First-principles data

- monoclinic ordered In$_{0.5}$Al$_{0.5}$Se (Cc, #9), As$_\text{Se}$ center (site 2 of 2), sublattice concentration 1/16: r2SCAN (remark: doubtful: it relaxed to a cell whose proportions differ from the given one's by over 8%) ΔE$_{sub}$ 1.7 eV
- orthorhombic ordered YSc$_{0.5}$In$_{0.5}$N$_2$ (Pmm2, #25), P$_\text{N}$ center (next to 3 In, 2 Sc and 1 Y), sublattice concentration 1/16: MS1 (remark: doubtful: it includes the strain energy of another functional's geometry) ΔE$_{sub}$ 1.6 eV
- CuMn2S4 (I41/amd), Ge substituting for Mn, 1 in 8: r2SCAN ΔE$_{sub}$ 1.7 eV
- triclinic magnesium cadmium mercury sulfide (MgCd$_3$Hg$_3$S$_7$) (P1, #1), Al$_\text{Hg}$ center (site 1 of 3), sublattice concentration 1/6: r2SCAN ΔE$_{sub}$ -1.7 eV
- K2N2F (P-1), Si substituting for N, 1 in 14: HSE06 (remark: doubtful: the cell isn't fully relaxed) ΔE$_{sub}$ 0.6 eV
- cubic ordered ZnS$_{0.25}$Se$_{0.75}$ (P-43m, #215), As$_\text{S}$ center, sublattice concentration 1/4: PBEsol ΔE$_{sub}$ 2.3 eV
- orthorhombic zirconium silicide (Zr$_5$Si$_3$) (Fmmm, #69), Ga$_\text{Si}$ center (9-fold site), sublattice concentration 1/12: MS1 (remark: doubtful: it includes the strain energy of another functional's geometry) ΔE$_{sub}$ 0.6 eV
- cubic terbium boride (TbB$_6$) (Pm-3m, #221), La$_\text{Tb}$ center, sublattice concentration 1/4: optPBE-vdW ΔE$_{sub}$ -0.8 eV
- Chevrel phase CaMo$_6$Se$_8$, I$_\text{Se}$ center (next to 1 Ca and 3 Mo), sublattice concentration 1/16: N12 ΔE$_{sub}$ 1.0 eV
- rhombohedral intermetallic Au$_3$AgSn$_3$ (R-3, #148), Cd$_\text{Ag}$ center, sublattice concentration 1/4: r2SCAN ΔE$_{sub}$ -0.1 eV
- A15 V$_3$Au (Pm-3n, #223), Pd$_\text{Au}$ center, sublattice concentration 1/8: PBEsol ΔE$_{sub}$ -0.3 eV
- monoclinic ordered Zr$_{0.5}$Ti$_{0.5}$Se$_2$ (P2/m, #10), Sb$_\text{Ti}$ center, sublattice concentration 1/4: HSE06+D3(BJ) (remark: doubtful: it includes the strain energy of another functional's geometry) ΔE$_{sub}$ 3.7 eV
- cubic antiperovskite Ca3GeO (Pm-3m), H substituting for O, 1 in 7: MACE-MPA-0 (machine-learned potential) ΔE$_{sub}$ 5.9 eV
- Ba2Pd3AgIn4 (C222), Pb substituting for In (site 2 of 3), 1 in 12: PBEsol ΔE$_{sub}$ 0.2 eV
- NiAu3 (C2/m), Zn substituting for Ni, 1 in 8: optB88-vdW (remark: doubtful: it includes the strain energy of another functional's geometry) ΔE$_{sub}$ -1.2 eV
- orthorhombic ordered In$_{0.75}$Ga$_{0.25}$Se (Pmm2, #25), Sn$_\text{Ga}$ center, sublattice concentration 1/4: HSE06+D3(BJ) (remark: doubtful: it includes the strain energy of another functional's geometry) ΔE$_{sub}$ 1.5 eV
- TiCu8 (I4/mmm), Ag substituting for Cu (next to 10 Cu and 2 Ti), 1 in 24: r2SCAN ΔE$_{sub}$ 0.6 eV
- orthorhombic intermetallic RuPdGaAl (Pmmm, #47), Cd$_\text{Ga}$ center, sublattice concentration 1/8: HSE06 ΔE$_{sub}$ 1.2 eV
- tetragonal cesium sodium selenide (CsNaSe) (P4/nmm, #129), Cd$_\text{Na}$ center, sublattice concentration 1/8: r²SCAN+D3(BJ)-ATM ΔE$_{sub}$ 2.2 eV
- monoclinic Cu$_2$ZnSiSSe$_3$ (Cm, #8), Ga$_\text{Zn}$ center, sublattice concentration 1/4: HSE06 (remark: doubtful: it includes the strain energy of another functional's geometry) ΔE$_{sub}$ 1.5 eV
- CdZn7Te8 (P3m1), Ga substituting for Zn (site 5 of 7), 1 in 21: r²SCAN+D3(BJ) (remark: doubtful: it includes the strain energy of another functional's geometry) ΔE$_{sub}$ 1.3 eV
- LiCu2TaSe4 (P-42m), W substituting for Ta, 1 in 4: vdW-DF-C09 (remark: doubtful: it includes the strain energy of another functional's geometry) ΔE$_{sub}$ 2.5 eV
- Ta5Ti3C8 (C222), W substituting for Ti (site 2 of 2), 1 in 6: PBEsol ΔE$_{sub}$ 2.2 eV
- triclinic Sc$_2$BiSbTe$_6$ (P1, #1), Y$_\text{Sc}$ center (site 2 of 2), sublattice concentration 1/6: SevenNet-0+D3(BJ) (machine-learned potential) ΔE$_{sub}$ -0.3 eV